Calculated properties

Pd9As (C2/m) was studied in PBE, where its volume per atom equals 15.4 Å^3/atom.
IrCsF4 (P4/mbm) was studied in r²SCAN+rVV10, where its total magnetic moment per atom equals 0.00 Bohr magnetons per atom.
Within r2SCAN, MgLi2Ge (Fm-3m) is found to have a shear modulus μ of 28 GPa and a Young's modulus of elasticity of 68 GPa.
Within r2SCAN, Y2LuAs3 (P-3m1) is found to have a D_calc of 6.64 g/cm^3, an energy relative to competing phases of 2 meV atom⁻¹, a cohesive energy per atom of 5.30 eV atom⁻¹ and a DOS at the Fermi level of 0.08 per eV per atom.
Au7La2Sb3 (P321) was studied in PBE, where its total magnetic moment per atom equals 0.00 Bohr magnetons per atom.
Within PBE, ScLaAs (I4/mmm) is found to have a D_calc of 5.69 g/cm^3, an energy relative to competing phases of 18 meV atom⁻¹, a cohesive energy per atom of 4.80 eV atom⁻¹ and a DOS at the Fermi level of 1.25 per eV per atom.
Within r2SCAN, Ti2GdNaO6 (Pmn2_1) is found to have a ΔE_f of -3.29 eV atom⁻¹.
Within r²SCAN+rVV10, HoOCl (holmium oxychloride) (R-3m) is found to have a bulk elastic modulus of 45 GPa.